Simulation summary

1. Ca4PdO6 in R-3c, La substituting for Ca (6-fold site), 1 in 16: PBEsol substitution energy 0.13 eV
2. CoAu2AgIn in P3m1, trigonal, aluminum at the cobalt position (AlCo), 1 out of 6: HSE06 (remark: doubtful) M_tot per cell 10.03 Bohr magnetons
3. Sr2N2F in C2/c, (010) surface, 8.4 Å film: r²SCAN specific surface energy 0.83 J m⁻²
4. HfZrCoAs, thin film exposing the (100) face, about 10 Å thick, orientation given in the ordered crystal's axes, with phosphorus in place of the outermost arsenic: HSEsol calculated band gap E_g 0.00 eV
5. (11-20)-oriented Hg3ZnTe4 surface in R3m, rhombohedral, d_slab = 4.5 Å: PET-OMAD-S+D3(BJ) (machine-learned potential) specific surface energy 0.37 J m⁻²
6. MgMn2Cl6 in C2/m, monoclinic, neutral interstitial copper (Cu_i), 36 atoms per supercell: BEEF-vdW (remark: not the ground state) calculated largest eigenvalue gap in the neighborhood of the Fermi level 1.823 eV, calculated energy gap between occupied and unoccupied states 0.023 eV
7. (010)-oriented Ca6IrAg5 surface in Cmmm, orthorhombic, d_slab = 7.6 Å: HSE06 (remark: doubtful: it includes the strain energy of another functional's geometry) specific surface energy 0.58 J m⁻²
8. (110)-oriented HgZn2S3 surface in P2_1, monoclinic, d_slab = 3.8 Å: PET-OMat-S (machine-learned potential) specific surface energy 0.19 J m⁻²
9. Mg3Pb3P2TeO14 in P321, trigonal, nitrogen at the oxygen position (NO) (site 3 of 3), 1 out of 28: PBEsol M_tot per cell 1 Bohr magnetons, largest local magnetic moment (spin contribution) 0.320 Bohr magnetons
10. MgSc3Pd12 in P4/mmm, tetragonal, neutral palladium-site vacancy (VPd) (site 4 of 5), relative to the pure elements, supercell of 32 atoms: PBEsol defect formation energy 1.80 eV
11. NiCuF6 in R-3, (11-20) surface, 4.9 Å film: r2SCAN+rVV10 (remark: doubtful: it includes the strain energy of another functional's geometry) specific surface energy 0.88 J m⁻²
12. Zr3Ti3FeSe2 in P31m, trigonal: HSE06 calculated band gap E_g 0.00 eV